Simulation summary

HSE06 gives GaZnTi [P6̄m2] a lowest zone-center optical phonon frequency (negative if imaginary) of 79.25 cm-1.